Calculated properties

PBE run on CoFe3, (010)-oriented slab, approx. thickness: 8 Å, orientation: {110} (parent cubic basis), substitution: Pd for outermost Co finished: density of states N(E) averaged over approximately EF ± 0.2 eV = 0.934 states/eV per atom, spin polarisation of the electronic states near the Fermi level = -44.91 %, highest spin magnetic moment among all atomic sites = 2.763 Bohr magnetons
PBE run on body-centered cubic V, (110) face, slab thickness = 12.7 Å finished: density of states N(E) averaged over approximately EF ± 0.2 eV = 1.702 states/eV per atom
LDA run on tetragonal NiCoMn2 [P4/mmm] finished: density of states N(E) averaged over approximately EF ± 0.2 eV = 1.109 states/eV per atom, average band velocity magnitude at EF = 2.360 10⁵ m/s, spin polarisation of the electronic states near the Fermi level = 29.90 %, highest spin magnetic moment among all atomic sites = 3.002 Bohr magnetons
optB88-vdW run on monoclinic ReMoWS6 [Cm], freestanding sheet, 2-layer slab finished: density of states N(E) averaged over approximately EF ± 0.2 eV = 0.455 states/eV per atom
rev-vdW-DF2 run on rhombohedral Sn2TiSe6 [R-3], freestanding sheet, number of layers: 1 finished: density of states N(E) averaged over approximately EF ± 0.2 eV = 0.369 states/eV per atom
LDA run on B19 IrW [Pmma], (100) face, slab thickness = 6.7 Å finished: density of states N(E) averaged over approximately EF ± 0.2 eV = 0.964 states/eV per atom
r2SCAN run on rock-salt ThN [Fm-3m], (001) face, slab thickness = 7.7 Å finished: density of states N(E) averaged over approximately EF ± 0.2 eV = 0.347 states/eV per atom
LDA run on monoclinic NiPdSi2 [P2_1/m], (010) face, slab thickness = 5.1 Å (remark: doubtful) finished: density of states N(E) averaged over approximately EF ± 0.2 eV = 0.368 states/eV per atom
PBE run on 1H-CaAlSi [P-6m2], (11-20) surface, 10.5 Å film finished: density of states N(E) averaged over approximately EF ± 0.2 eV = 0.467 states/eV per atom
PBE run on LiAg2, (001) film, about 14 Å thick ({0001} on the underlying hexagonal axes) finished: density of states N(E) averaged over approximately EF ± 0.2 eV = 0.299 states/eV per atom
PBE run on orthorhombic PtMo [Pmma], (100) face, slab thickness = 9.0 Å finished: density of states N(E) averaged over approximately EF ± 0.2 eV = 0.949 states/eV per atom
PBE run on rhombohedral AuPd [R-3m], (11-20) face, slab thickness = 10.1 Å (remark: doubtful) finished: density of states N(E) averaged over approximately EF ± 0.2 eV = 0.815 states/eV per atom
r2SCAN run on ZrNb3C4 [R-3m], (11-20) surface, 6.4 Å film finished: density of states N(E) averaged over approximately EF ± 0.2 eV = 0.405 states/eV per atom
PBEsol run on Sn8AuPd, (010)-oriented slab, ~12 Å thick, indexed on the ordered crystal's axes finished: density of states N(E) averaged over approximately EF ± 0.2 eV = 0.452 states/eV per atom
PW91 run on trigonal NbGeCSi [P3m1], (11-20) face, slab thickness = 7.3 Å (remark: doubtful) finished: density of states N(E) averaged over approximately EF ± 0.2 eV = 0.352 states/eV per atom
PBE run on TiGeSi [Fdd2], (010) surface, 6.5 Å film finished: density of states N(E) averaged over approximately EF ± 0.2 eV = 0.963 states/eV per atom
PBEsol run on Nb2CN [R-3m] finished: density of states N(E) averaged over approximately EF ± 0.2 eV = 0.316 states/eV per atom, average band velocity magnitude at EF = 7.379 10⁵ m/s
PBE run on CoNiGeSi [Pmn21], (010) surface, 15.9 Å film finished: density of states N(E) averaged over approximately EF ± 0.2 eV = 0.666 states/eV per atom
PBEsol run on monoclinic SnGe3 [C2/m], (001) face, film thickness: 14.3 Å, termination: H finished: density of states N(E) averaged over approximately EF ± 0.2 eV = 0.031 states/eV per atom, surface energy γ relative to the bulk crystal and gas-phase H2 = 0.606 J/m²
revPBE run on cubic Nb [Im-3m] finished: density of states N(E) averaged over approximately EF ± 0.2 eV = 1.548 states/eV per atom, average band velocity magnitude at EF = 5.504 10⁵ m/s
PBE run on ZrSi2 [Cmcm], (001) surface, 5.5 Å film finished: density of states N(E) averaged over approximately EF ± 0.2 eV = 0.519 states/eV per atom
r2SCAN+rVV10 run on D019 Co3Mo, (10-10) face, slab thickness = 13.3 Å (remark: doubtful) finished: density of states N(E) averaged over approximately EF ± 0.2 eV = 0.818 states/eV per atom, spin polarisation of the electronic states near the Fermi level = -9.77 %, highest spin magnetic moment among all atomic sites = 1.812 Bohr magnetons
LDA run on rhombohedral Si3C [R3m] finished: density of states N(E) averaged over approximately EF ± 0.2 eV = 0.230 states/eV per atom, average band velocity magnitude at EF = 8.204 10⁵ m/s
LDA run on tetragonal TaZrC2 [P4/mmm], (110) face, slab thickness = 4.6 Å finished: density of states N(E) averaged over approximately EF ± 0.2 eV = 0.319 states/eV per atom